DFT results

- RhSb₃Se₆S₂ in C2/m, #12: rMS-RPBEl (remark: doubtful: it includes the strain energy of another functional's geometry) energy of mixing ΔE_mix (reference states: RhSb₃S₈ and RhSb₃Se₈, both in space group R-3m) 1.686 meV atom⁻¹
- Li₂SrSnSe₄ in I-42m, #121, (100) facet, 3.5 Å film: r2SCAN+SOC calculated lowest direct bandgap 2.355 eV
- Mg₃ZnIn in C2/m, #12, neutral Mg vacancy defect (next to 3 In, 7 Mg and 3 Zn), 30-atom cell: HSE06 average DOS within approximately ±0.4 eV of the Fermi level 0.334 states/eV per atom
- ordered Zr₂Ga₀.₅Al₀.₅ in P4/mcc, #124, neutral Ga vacancy defect, 24-atom cell, from the pure elements: WC (remark: doubtful: it includes the strain energy of another functional's geometry) energy of formation 2.82 eV